First-principles data

With PET-OMat-S (machine-learned potential), we obtain for MoCo4Ga3 (I4/mmm) (remark: without LO-TO splitting) a highest zone-center phonon of 248 cm⁻¹.
With GGA-PBEsol, we obtain for TlSe-type InGaSe2 (I4/mcm) (+1.6% uniaxial strain along [110]) an energy relative to the unstrained cell of 0.721 meV/atom and a uniaxial stress, positive in tension of 0.584 GPa.
Calculations on BaRuO4 (I41/a) (at the lattice parameters of CaRuO4) with r²SCAN yield a largest spin moment on one atom of 1.085 μB.
Calculations on LaZrN2 (R-3m) with rev-vdW-DF2 yield a calculated band gap of 0.00 eV.